With DFT (PBEsol), we obtain for rhombohedral Be1 Cd4 S4 Se1 [R3m] a directionally averaged hole effective mass (harmonic mean) of 0.354 mₑ. With DFT (PBEsol), we obtain for KTlTeSe4 [Cm] a directionally averaged hole effective mass (harmonic mean) of 0.497 mₑ, an arithmetic mean of the Voigt and Reuss shear moduli of 10.91 GPa, a VRH-averaged elastic modulus E of 28.53 GPa, a Poisson's ratio (Voigt–Reuss–Hill average) of 0.307 and a longitudinal sound velocity vl (polycrystalline) of 2.622 km s⁻¹.